Calculated properties

tungsten disilicide (I4/mmm, tetragonal), free-standing wire, 1.65 nm across and running along [110],, 72-atom W24Si48 repeat unit, axial transport at 300 K by r2SCAN (remark: not checked against measurements; magnetic here, unlike the bulk, perhaps spuriously; functionals differ widely on its moments; its moments gain little, and may vanish with more k-points; the k-mesh may miscount a channel) => ballistic conductance at E − EF = -0.2 eV 6.29 G₀, ballistic conductance at E − EF = -0.1 eV 4.75 G₀, ballistic conductance at E − EF = +0.1 eV 4.89 G₀, ballistic conductance at E − EF = +0.2 eV 5.67 G₀